Computed values

CuInSn (space group F-43m) by PET-OMAD-S (machine-learned potential) → Hill shear modulus 18.57 GPa, Young's modulus E in the Hill approximation 50.86 GPa, second-order elastic constant C11 98.50 GPa, second-order elastic constant C12 48.37 GPa, second-order elastic constant C44 15.16 GPa, Poisson's ratio (Hill) 0.370